HSE06 (relaxed in HSE06) gives interstitial H in amorphous In-Si oxide (In:Si = 5:1) (remark: a learned potential made the glass; not checked against measurements; some of its traps are shallow in r2SCAN, and may ionise in a larger cell) a standard deviation across sites of the energy of a hydroxyl next to two trapped electrons relative to the hydride in charge state -1 of 0.40 eV.
HSE06 (relaxed in HSE06) predicts that hydrogen interstitial (H_i) in amorphous In-Nb oxide with In:Nb = 5:1 (remark: a learned potential made the glass; not checked against measurements; some of its traps are shallow in r2SCAN, and may ionise in a larger cell) has a standard deviation across sites of the energy of a hydroxyl next to two trapped electrons relative to the hydride in charge state -1 of 0.36 eV.